When zirconium monoboride (ZrB) in Cmcm is calculated with DFT-PBEsol, the net magnetization is 0.00 μB/atom.